DFT results

compound & space group & functional & remark & result \\
\hline
MnFeIn$_2$O$_6$ & P2$_1$/c, monoclinic & r²SCAN & not an altermagnet & degree of spin polarisation of a current flowing in the best direction 0.00 %; maximum altermagnetic splitting ΔE$_{max}$ 0.00 eV; average altermagnetic (AM) splitting of opposite-spin bands 0.000 eV \\
ordered CaSn$_{0.5}$Si$_{0.5}$Te$_3$ & P-1, triclinic & r²SCAN & - & calculated E$_{gap}$ 0.00 eV \\
YNbF$_6$ & C2/m, monoclinic & r²SCAN & - & volume per atom 16.7 Å^3/atom \\
Cd$_2$AlAsS$_2$ & R3m, rhombohedral & HSE06 & - & calculated E$_{gap}$ 0.00 eV \\
Cr$_2$Al(01-11) surface & P-3m1, trigonal & r2SCAN+rVV10 & - & workfunction 4.72 eV \\
CrOsO4 & I41md & r2SCAN+U & - & formation energy per atom -1.72 eV per atom \\
Mn4OsIr2Ga & I-4m2 & r²SCAN & - & rigidity modulus 60 GPa; modulus of elasticity 163 GPa \\
LiV$_6$O$_{15}$ & Cm, monoclinic & r²SCAN & - & volume per atom 11.7 Å^3/atom \\
Cr$_3$W$_2$O$_{10}$ & P4$_2$nm, tetragonal & r2SCAN+U & - & maximum altermagnetic splitting ΔE$_{max}$ 0.34 eV; average altermagnetic (AM) splitting of opposite-spin bands 0.071 eV; energy of the lowest non-altermagnetic order relative to the lowest altermagnetic order 4.3 meV per magnetic atom \\
Fe8Ti3O16 & Cc & r2SCAN+U & - & volume per atom 11.1 Å^3/atom \\
Co$_2$FeSbO$_6$ & R3, rhombohedral & r2SCAN+U & - & calculated minimum direct band gap 2.47 eV \\
Sr$_2$Nb$_2$O$_5$ & Cmcm, orthorhombic & r²SCAN & - & E$_{hull}$ (compound itself excluded from the hull) 37 meV per atom; energy of cohesion 6.29 eV per atom \\
ZrTiCrMn$_3$ & P6$_3$mc, hexagonal & r²SCAN & - & rigidity modulus 71 GPa; modulus of elasticity 154 GPa \\
Mn$_2$ZnGa(001) surface & I4/mmm, tetragonal & r²SCAN & - & surface energy γ 1.66 J/m^2 \\
BiIrSbO$_7$ & P-1, triclinic & r2SCAN+rVV10 & - & magnetization M 0.00 μ_B/atom \\
Co$_8$(AsPO$_7$)(P$_2$O$_7$)$_3$ & P1, triclinic & r2SCAN+U & - & mean discharge potential against lithium with a lower cut-off of 1.5 V 2.81 V; lithium storage capacity with a lower cutoff voltage of 1.5 V 465 mAh/g; volume expansion on discharge to 1.5 V vs. Li metal 32 %; maximum relative contribution of cobalt reduction to the capacity 76 % \\